With HSE06, we obtain for As_O (site 2 of 2) in PdSO4 (palladium sulfate) (C2/c) (1 out of 32) (remark: doubtful: it includes the strain energy of another functional's geometry) a ΔE_sub of 3.32 eV.
Calculations on Pt substituting for Cu in Sc4AgCu2Zn (R-3m) (1 in 8) with r²SCAN+SOC yield a density of states within about 0.4 eV of the Fermi energy of 0.730 states/eV per atom.
Calculations on RuRhAlSi(110) (F-43m) (film thickness 8.3 Å) with HSE12s yield a computed VBM–CBM gap of 0.00 eV.
With PBEsol, we obtain for AgCuZn2(11-20) (R-3m) (film thickness 5.5 Å) an average distance from each atom to its closest neighbor of 2.499 angstrom, a z_max − z_min of the slab's atomic positions of 4.291 angstrom and a shortest interatomic distance d_min of 2.420 angstrom.
With r²SCAN+D3(BJ), we obtain for Ti2PdS6 (P-1) (remark: doubtful) a m_h* (harmonic average over directions) of 1.071 mₑ.
With PBEsol, we obtain for Au_Cu in La2Cu2Ga (C2/m) (1 out of 14) a density of states within about 0.4 eV of the Fermi energy of 0.885 states/eV per atom.
With PBEsol, we obtain for Mg2Cd3Se2Te3(100) (I-4m2) (film thickness 6.7 Å) an E_surf of 0.35 J/m^2.
With HSE06, we obtain for GaBNP(11-20) (P3m1) (film thickness 7.9 Å) an electron affinity (EA) of 3.49 eV.
Calculations on Hf substituting for Sc in rock-salt ScS (Fm-3m) (1 in 16) with optPBE-vdW yield a ΔE_sub of 1.55 eV.
Calculations on NbCo4Ag (F-43m) with PET-OMat-S (machine-learned potential) yield an E_form of 0.02 eV per atom.
With RPA@PBEsol, we obtain for TaTiP2 (Pc) (remark: doubtful: it includes the strain energy of another functional's geometry) an E_form of -1.03 eV per atom.
With PBEsol, we obtain for Mn2CoNi (I-4m2) (remark: doubtful; without LO-TO splitting) a highest Γ-point phonon frequency of 277 1/cm.